Computed values

- YCoGa4 [Cmcm]: r²SCAN nearest neighbours (Co–Ga) 2.30 Å, nearest neighbours (Ga–Ga) 2.55 Å, nearest neighbours (Y–Ga) 2.97 Å
- CsAlAs2O7 [P-1]: r²SCAN distance to the next valence band 0.09 eV
- Sr3CrTi2O9 [C2/m]: r²SCAN+U hole mass (at 7° from [10−1]) 2.1 m_e, hole mass (along b) 7.5 m_e, hole mass (at 27° from [101]) 9.0 m_e
- MoCo2Ni [I4/mmm]: r²SCAN nearest neighbours (Co–Ni) 2.50 Å, nearest neighbours (Mo–Co) 2.50 Å
- Pa2O2Se [P-3m1]: r²SCAN plasma frequency 1.81 eV, rms Fermi velocity 1.87 ×10⁵ m/s, resistivity times mean free path 30.0 ×10⁻¹⁶ Ω m², lowest plasma frequency 1.78 eV, highest plasma frequency 1.87 eV, resistivity times mean free path along best axis 29.5 ×10⁻¹⁶ Ω m²
- ZrNb2Si [Cmcm]: r²SCAN mean Bader basin volume (Zr) 15.8 Å³, mean Bader basin volume (Nb) 19.0 Å³, mean Bader basin volume (Si) 19.6 Å³
- CaLaC [C2/m]: r²SCAN formation energy -0.2 eV/atom
- YZrPt2 [P21/m]: r²SCAN unscreened plasma energy of free electrons 3.49 eV, least unscreened plasma energy over polarisations 3.24 eV, lowest plasmon 12.68 eV, sunlight absorbed by an opaque piece 43 %, daylight through a 10 nm film 31 %, width of hyperbolic range 0.00 eV